Relaxed structures from a DFT study of Mg on Ga's site next to Si on Ga's site in Ga2O3 (C2/m)

They can include metastable forms and reference structures, such as a clean host or a free molecule. Learned potentials proposed many of the starting structures, and made any amorphous part.

A periodic cell (Ga66MgO102Si, charge +1, net moment 1 μB), relaxed in HSEsol:
170
Lattice="-3.3306 -4.5281 -11.1936 -1.3762 -12.0749 5.5968 -10.7897 6.0374 -5.5968" pbc="T T T"
Ga -13.441 1.505 -15.147
O -12.95 -4.533 -13.363
O -12.948 -1.505 -13.382
O -12.952 1.517 -13.391
Ga -10.107 -3.004 -12.845
Ga -10.094 0.036 -12.849
O -9.126 -4.521 -12.558
O -9.128 -1.489 -12.553
Ga -13.315 -6.035 -12.218
Ga -13.299 -3.01 -12.234
Ga -13.296 0.007 -12.241
O -5.354 -4.528 -11.567
O -11.421 0.018 -11.554
O -11.432 -6.042 -11.495
O -11.436 -3.015 -11.548
O -13.469 -7.531 -10.819
O -7.391 -6.043 -10.85
O -13.462 -4.546 -10.814
O -7.401 -3.026 -10.839
O -13.466 -1.505 -10.841
Ga -11.626 -10.575 -10.171
Ga -11.611 -7.551 -10.162
Ga -5.528 -6.044 -10.152
Ga -11.6 -4.511 -10.159
Ga -5.524 -3.024 -10.162
Ga -11.603 -1.51 -10.156
Ga -11.604 1.495 -10.147
O -9.722 -7.527 -9.803
O -3.631 -6.046 -9.833
O -9.723 -4.533 -9.843
O -9.715 -1.519 -9.83
O -9.708 1.5 -9.844
Ga -8.774 -9.059 -9.73
Ga -8.698 -6.017 -9.531
Ga -8.732 -3.029 -9.546
Ga -8.743 -0.013 -9.517
O -11.938 -12.07 -9.009
O -11.951 -9.049 -9.022
O -5.894 -7.564 -8.986
O -5.855 -4.528 -9.015
O -11.949 -3.027 -9.004
O -5.873 -1.521 -8.998
O -11.943 -0.011 -8.999
O -11.938 3.009 -8.999
O -11.929 -6.026 -8.861
O -8.339 -9.113 -7.879
O -8.293 -12.072 -7.758
O -8.224 -5.971 -7.806
O -8.326 -3.034 -7.772
O -8.275 -0.015 -7.765
Ga -11.536 -8.998 -7.26
Si -11.505 -6.033 -7.274
Ga -5.397 -4.527 -7.252
Ga -5.412 -13.577 -7.234
Ga -5.386 -10.561 -7.24
Ga -5.39 -7.539 -7.221
Ga -11.512 -3.055 -7.245
Ga -5.408 -1.51 -7.236
Ga -11.483 -0.024 -7.236
Ga -11.477 3.005 -7.235
O -4.417 -12.074 -6.952
O -10.487 -10.485 -6.999
O -4.398 -9.057 -6.959
O -10.643 -7.393 -7.033
O -4.399 -6.029 -6.971
O -10.616 -4.678 -7.006
O -4.411 -3.014 -6.96
O -10.505 4.528 -6.976
O -10.523 -1.552 -6.942
O -10.503 1.49 -6.95
Ga -8.609 -13.607 -6.636
Mg -8.639 -7.467 -6.565
Ga -8.576 -4.552 -6.629
Ga -2.524 -3.02 -6.641
Ga -8.621 -1.523 -6.615
Ga -8.606 1.503 -6.623
Ga -8.629 -10.635 -6.517
O -12.714 -6.026 -6.143
O -6.742 -10.555 -5.977
O -6.732 1.507 -5.954
O -6.742 -13.579 -5.945
O -12.815 -9.046 -5.945
O -6.696 -7.563 -5.931
O -6.707 -4.509 -5.949
O -6.738 -1.516 -5.946
O -8.783 -9.11 -5.255
O -2.641 -1.473 -5.253
O -8.781 -12.097 -5.21
O -8.766 -5.946 -5.206
O -2.677 -4.521 -5.247
O -8.786 -3.024 -5.247
O -8.772 -0.007 -5.229
O -8.769 3.021 -5.243
Ga -6.899 -9.036 -4.58
Ga -12.954 -7.581 -4.55
Ga -6.896 -6.039 -4.568
Ga -6.886 -3.015 -4.562
Ga -6.895 -0.004 -4.551
Ga -6.89 3.017 -4.564
Ga -6.897 -12.085 -4.535
O -5.005 -15.097 -4.25
O -11.058 -7.548 -4.278
O -11.091 -4.504 -4.253
O -5.005 -12.076 -4.242
O -5 -9.054 -4.236
O -4.996 -6.035 -4.231
O -4.981 -3.003 -4.24
O -11.096 -1.496 -4.209
O -4.993 0 -4.248
O -11.079 1.509 -4.218
Ga -4.031 -13.59 -3.953
Ga -4.028 -10.561 -3.952
Ga -10.088 -9.07 -3.951
Ga -4.014 -7.546 -3.958
Ga -10.103 -6.016 -3.95
Ga -4.015 -4.524 -3.963
Ga -3.992 -1.498 -3.967
Ga -10.096 -3.003 -3.938
Ga -10.09 0.003 -3.931
Ga -10.09 3.02 -3.946
O -7.233 -10.561 -3.42
O -7.26 -7.542 -3.408
O -7.219 -4.516 -3.415
O -7.24 -1.513 -3.395
O -7.236 1.513 -3.412
O -3.555 -13.591 -2.199
O -3.566 -10.557 -2.194
O -9.648 -9.066 -2.187
O -3.544 -7.552 -2.193
O -9.652 -6.034 -2.188
O -3.541 -4.525 -2.203
O -9.632 -3.013 -2.175
O -3.533 -1.502 -2.204
O -3.545 1.503 -2.198
Ga -6.783 -10.562 -1.655
Ga -6.781 -7.542 -1.652
Ga -6.778 -4.524 -1.663
Ga -6.779 -1.506 -1.631
O -5.796 -12.074 -1.37
O -5.797 -9.053 -1.357
O -5.791 -6.032 -1.355
O -11.883 -4.522 -1.377
O -5.793 -3.017 -1.336
Ga -3.898 -12.074 -1.068
Ga -3.887 -6.04 -1.066
Ga -3.882 -3.009 -1.069
Ga -3.906 -9.052 -1.041
Ga -9.986 -7.552 -1.047
Ga -9.986 -4.53 -1.041
Ga -3.897 -0.005 -1.043
O -8.114 -7.547 -0.362
O -8.103 -4.526 -0.358
O -2.03 -9.059 -0.346
O -2.025 -6.039 -0.347
O -2.02 -3.023 -0.348
O -4.029 -10.595 0.348
O -4.047 -4.525 0.316
O -4.066 -7.543 0.36
O -10.156 -6.033 0.35
Ga -2.185 -10.518 1.05
Ga -2.2 -7.525 1.046
Ga -2.175 -4.521 1.038
O -6.395 -6.053 1.348
O -6.364 -9.059 1.359
Ga -5.381 -10.57 1.635
Ga -5.385 -7.55 1.665
O -2.477 -12.073 2.131
O -2.558 -9.032 2.2
O -2.572 -6.011 2.202
Ga -2.074 -12.074 3.926

A periodic cell (Ga66MgO102Si), relaxed in HSEsol:
170
Lattice="-3.3306 -4.5281 -11.1936 -1.3762 -12.0749 5.5968 -10.7897 6.0374 -5.5968" pbc="T T T"
Ga -13.426 1.512 -15.146
O -12.956 -4.534 -13.365
O -12.956 -1.508 -13.381
O -12.954 1.515 -13.385
Ga -10.112 -3.009 -12.845
Ga -10.108 0.025 -12.842
O -9.129 -4.522 -12.56
O -9.135 -1.496 -12.557
Ga -13.319 -6.038 -12.215
Ga -13.314 -3.013 -12.232
Ga -13.309 0.002 -12.235
O -5.347 -4.522 -11.57
O -11.443 -3.018 -11.551
O -11.433 -6.039 -11.499
O -11.44 0.003 -11.547
O -13.459 -7.53 -10.816
O -7.387 -6.031 -10.848
O -13.467 -4.546 -10.812
O -7.4 -3.024 -10.839
O -13.476 -1.513 -10.837
Ga -11.602 -10.573 -10.163
Ga -11.585 -7.562 -10.162
Ga -5.516 -6.034 -10.153
Ga -11.602 -4.515 -10.161
Ga -5.518 -3.012 -10.167
Ga -11.606 -1.51 -10.158
Ga -11.603 1.493 -10.148
O -9.708 -7.54 -9.823
O -3.615 -6.035 -9.842
O -9.725 -4.534 -9.846
O -9.715 -1.517 -9.832
O -9.718 1.498 -9.818
Ga -8.72 -9.065 -9.542
Ga -8.706 -6.029 -9.539
Ga -8.733 -3.03 -9.55
Ga -8.724 -0.009 -9.545
O -11.945 -12.075 -9.008
O -11.948 -9.05 -9.017
O -5.848 -7.539 -8.997
O -5.84 -4.515 -9.018
O -11.948 -3.028 -9.006
O -5.87 -1.51 -9.006
O -11.955 -0.013 -8.999
O -11.947 3.006 -8.998
O -11.928 -6.025 -8.861
O -8.281 -12.075 -7.78
O -8.258 -9.099 -7.813
O -8.208 -5.966 -7.82
O -8.329 -3.038 -7.774
O -8.278 -0.018 -7.777
Ga -11.504 -9.011 -7.255
Si -11.505 -6.036 -7.274
Ga -5.391 -4.525 -7.252
Ga -5.406 -13.578 -7.236
Ga -5.409 -10.56 -7.239
Ga -5.413 -7.542 -7.222
Ga -11.506 -3.057 -7.248
Ga -5.405 -1.508 -7.247
Ga -11.489 -0.025 -7.239
Ga -11.482 3.003 -7.234
O -4.418 -12.072 -6.951
O -10.525 -10.521 -6.958
O -4.41 -9.058 -6.959
O -10.648 -7.388 -7.024
O -4.404 -6.032 -6.969
O -10.614 -4.679 -7.009
O -4.406 -3.01 -6.962
O -10.507 1.488 -6.95
O -10.504 4.524 -6.978
O -10.522 -1.552 -6.948
Ga -8.614 -13.576 -6.634
Ga -8.608 -10.533 -6.644
Mg -8.601 -7.527 -6.631
Ga -8.57 -4.567 -6.632
Ga -2.517 -3.018 -6.639
Ga -8.619 -1.525 -6.624
Ga -8.609 1.498 -6.63
O -12.715 -6.016 -6.141
O -6.736 -13.587 -5.952
O -6.701 -4.502 -5.95
O -6.735 -1.515 -5.953
O -6.735 1.502 -5.953
O -6.727 -10.577 -5.948
O -12.811 -9.044 -5.946
O -6.673 -7.538 -5.895
O -8.78 -3.029 -5.251
O -8.779 -12.085 -5.241
O -8.773 -9.104 -5.225
O -8.759 -5.959 -5.222
O -2.679 -4.517 -5.242
O -2.64 -1.471 -5.248
O -8.773 -0.011 -5.234
O -8.772 3.016 -5.241
Ga -6.91 -12.064 -4.56
Ga -6.914 -9.037 -4.575
Ga -6.894 -6.047 -4.567
Ga -6.881 -3.022 -4.563
Ga -6.894 -0.006 -4.558
Ga -6.896 3.016 -4.562
Ga -12.952 -7.588 -4.549
O -11.062 -7.555 -4.269
O -11.081 -4.515 -4.256
O -4.995 -15.092 -4.25
O -5.008 -12.077 -4.234
O -5.007 -9.051 -4.222
O -4.99 -6.025 -4.22
O -4.977 -3 -4.241
O -11.081 -1.509 -4.222
O -4.992 0.001 -4.243
O -11.08 1.507 -4.227
Ga -4.023 -13.583 -3.953
Ga -4.038 -10.56 -3.951
Ga -10.082 -9.076 -3.95
Ga -10.088 -6.03 -3.963
Ga -3.989 -1.496 -3.958
Ga -4.022 -7.542 -3.948
Ga -4.009 -4.519 -3.945
Ga -10.086 -3.014 -3.941
Ga -10.096 0 -3.934
Ga -10.098 3.019 -3.946
O -7.236 -10.562 -3.406
O -7.263 -7.541 -3.394
O -7.215 -4.519 -3.409
O -7.242 -1.514 -3.402
O -7.242 1.506 -3.413
O -3.554 -13.587 -2.195
O -3.567 -10.555 -2.192
O -9.652 -9.068 -2.181
O -3.545 -7.545 -2.185
O -9.653 -6.039 -2.193
O -3.545 -4.519 -2.184
O -9.632 -3.015 -2.176
O -3.535 -1.502 -2.195
O -3.551 1.512 -2.193
Ga -6.764 -4.526 -1.651
Ga -6.781 -10.563 -1.65
Ga -6.779 -7.545 -1.646
Ga -6.782 -1.506 -1.636
O -5.794 -12.074 -1.36
O -5.787 -6.039 -1.361
O -11.875 -4.524 -1.376
O -5.791 -3.01 -1.353
O -5.795 -9.056 -1.348
Ga -3.897 -12.071 -1.064
Ga -3.903 -9.047 -1.04
Ga -9.983 -7.553 -1.045
Ga -3.894 -6.031 -1.036
Ga -9.977 -4.535 -1.042
Ga -3.891 -3.012 -1.036
Ga -3.896 0.003 -1.041
O -8.114 -7.552 -0.359
O -8.105 -4.526 -0.365
O -2.024 -9.064 -0.349
O -2.025 -6.043 -0.349
O -2.02 -3.018 -0.348
O -10.144 -6.032 0.35
O -4.028 -10.594 0.353
O -4.06 -7.554 0.361
O -4.06 -4.524 0.352
Ga -2.176 -10.527 1.044
Ga -2.188 -7.532 1.044
Ga -2.192 -4.52 1.051
O -6.384 -6.043 1.334
O -6.371 -9.062 1.354
Ga -5.38 -10.566 1.64
Ga -5.396 -7.544 1.651
O -2.476 -12.076 2.131
O -2.54 -9.043 2.195
O -2.525 -6.034 2.191
Ga -2.067 -12.075 3.925
